DFT results

Al2PSb (P-4m2), +3.6% shear strain between [110] and [001] by PBE+D3(BJ) -> lowest optical phonon frequency at Γ (imaginary shown as negative) 91.77 cm⁻¹
trigonal Cd1 Hg1 Se1 Te1 (P3m1) by MACE-MPA-0 (machine-learned potential) -> lowest optical phonon frequency at Γ (imaginary shown as negative) 30.72 cm⁻¹
calcite (CaCO3) by DFT-LDA -> lowest optical phonon frequency at Γ (imaginary shown as negative) 85.54 cm⁻¹
CoTe2, sheet by PET-OMat-S (machine-learned potential) -> lowest optical phonon frequency at Γ (imaginary shown as negative) 113.5 cm⁻¹